Simulation summary

crystal & space group & system & theory & remark & result \\
\hline
In$_{4}$S$_{2}$Te$_{3}$Se & P1, #1 & - & HSE06 & - & theoretical smallest direct gap 1.889 eV \\
CuIn$_{5}$S$_{4}$Se$_{4}$ & P-42m, #111 & - & r2SCAN & - & cell volume per atom 26.6 Å3/atom \\
ZnAl2HfO6 & R3 & - & RPA@r²SCAN & - & E$_{f}$ -3.09 eV per atom \\
La2Ag2ZnHgGa4 & C222 & - & HSE06 & - & theoretical band-gap energy 0.00 eV \\
NbSe$_{2}$Cl$_{2}$ & C2/m, #12 & - & HSE06+D3 & - & avg. NN distance at the Cl site (2 neighbors) 2.593 angstrom \\
InGaO$_{3}$ II & - & +0.8% biaxial strain in the (11-20) plane & r2SCAN & without LO-TO splitting & top zone-centre optical mode 661 cm^-1 \\
LuClI2 & P21/m & - & rVV10 & - & compression modulus 19 GPa \\
Y$_{5}$InN$_{6}$ & P2/m, #10 & +1.6% biaxial strain in the (010) plane & PBEsol & - & energy difference ΔE with respect to the unstrained lattice 7.841 meV/atom; mean in-plane stress σ$_{∥}$ (positive = tensile) 5.469 GPa \\
CsLi2BiBr6 & R-3 & +0.5% biaxial strain in the (10-10) plane & PBEsol & - & energy difference ΔE with respect to the unstrained lattice 0.137 meV/atom; mean in-plane stress σ$_{∥}$ (positive = tensile) 0.122 GPa \\
WPdPt & Cmcm & +3.6% biaxial strain in the (100) plane, other dimensions held & r2SCAN & - & average nearest-neighbor distance ⟨d$_{NN}$⟩ 2.741 angstrom; minimum distance from W to its nearest neighbors 2.741 angstrom; longest W–neighbour distance in the first coordination sphere 2.856 angstrom \\
Sc$_{3}$TiIr$_{4}$ & P4/mmm, #123 & - & SOGGA & doubtful: it includes the strain energy of another functional's geometry & E$_{f}$ -0.91 eV per atom \\
B$_{5}$N$_{3}$PAs & Imm2, #44 & - & GW (G0W0 from HSE06) & - & theoretical band-gap energy 1.61 eV \\
In$_{2}$Al$_{3}$As$_{3}$P$_{2}$ & Imm2, #44 & at 6 GPa & r2SCAN & - & total (electronic + ionic) dielectric constant 10.6 \\
AlVO$_{4}$ & P2/c, #13 & - & PET-OMat-S (machine-learned potential) & - & cell volume per atom 9.5 Å3/atom \\
Zn$_{2}$Pb$_{2}$Bi$_{3}$As & C2, #5 & - & HSEsol+SOC & - & theoretical band-gap energy 0.00 eV \\
CdSnS2 & C2/m & - & r2SCAN & - & theoretical density 5.460 g/cc; average nearest-neighbor distance ⟨d$_{NN}$⟩ 2.768 angstrom; lattice parameter along the a axis 13.18 angstrom; lattice parameter b 3.992 angstrom; length of lattice vector c 6.926 angstrom; lattice angle β of the conventional cell 99.68 ° \\
Ti$_{3}$W$_{2}$Si$_{2}$C$_{7}$ & R3m, #160 & - & r2SCAN & - & density of states within about 0.4 eV of the Fermi energy 0.255 states/eV per atom \\
V$_{2}$In$_{3}$ & C2/m, #12 & - & r²SCAN+SOC & - & density of states within about 0.2 eV of the Fermi energy 0.516 states/eV per atom \\
HfRuRhGa & F-43m, #216 & +4.5% biaxial strain in the (001) plane & SCAN & - & cell volume per atom 15.7 Å3/atom \\
Hf$_{3}$TaP & Pm-3m, #221 & - & r2SCAN & without LO-TO splitting & top zone-centre optical mode 523 cm^-1 \\
MnGe$_{4}$ & Im-3m, #229 & - & PBEsol & - & E$_{f}$ 0.14 eV per atom \\
ScInTeS$_{5}$ & P1, #1 & - & HSE06 & - & compression modulus 17 GPa \\
antifluorite Sr$_{2}$Si & - & +0.8% biaxial strain in the (001) plane & HSEsol & - & theoretical band-gap energy 0.72 eV \\
HgCdS2 & P3m1 & - & PBEsol & - & cell volume per atom 25.2 Å3/atom \\
CaAl$_{2}$Se$_{4}$ & I-4, #82 & - & SOGGA & doubtful: it relaxed to a cell whose proportions differ from the given one's by over 8% & total (electronic + ionic) dielectric constant 11.2 \\
Zr$_{6}$ScGa$_{2}$N$_{3}$ & C2/m, #12 & - & PBEsol & - & cell volume per atom 16.3 Å3/atom \\
AlPS4 & I222 & - & HSE06+D3(BJ) & - & theoretical smallest direct gap 3.849 eV \\
Al2STe2 & I41md & - & PBEsol & - & theoretical smallest direct gap 1.587 eV \\
Nb$_{2}$TiSnS$_{8}$ & P-1, #2 & +1.5% uniaxial strain along [001] & mTASK & - & density of states within about 0.4 eV of the Fermi energy 0.382 states/eV per atom \\
Hf$_{2}$MoAg & Fm-3m, #225 & - & PET-OMAD-S (machine-learned potential) & - & longitudinal wave velocity of the polycrystalline aggregate 4.077 km s⁻¹; S-wave velocity of the polycrystalline material 1.933 km s⁻¹; elastic-constant Debye temperature T$_{D}$ 246.6 K \\
Cs$_{3}$Ag$_{2}$Cl & P4/mmm, #123 & - & HSE06 & - & E$_{f}$ -0.60 eV per atom \\
Ba2Sr2Ag4SbAs3 & Cm & - & PBEsol & doubtful: it relaxed to a cell whose proportions differ from the given one's by over 8% & theoretical band-gap energy 0.00 eV \\